Calculated properties

Formula  Space group  Case  Functional  Computed minimum direct energy gap [eV]
ordered Si$_{0.5}$Ge$_{0.5}$  P-6m2, hexagonal  -  GW (G₀W₀@LDA)  0.894
AlBAs$_{2}$  P-4m2, tetragonal  -0.5% axial strain in the [100] direction  optB88-vdW  0.822